[DFT-r2SCAN] Ti4VN4 (I4/m): current spin polarization P (majority minus minority) = -18 %, smallest unscreened plasma frequency for any polarisation direction = 3.50 eV, intraband plasma frequency maximised over crystal directions = 3.51 eV, ρ_0λ = 15.9 10⁻¹⁶ Ω m², resistivity–mean free path product along the most favorable axis = 15.7 10⁻¹⁶ Ω m², resistivity–mean free path product along the least favorable axis = 16.0 10⁻¹⁶ Ω m²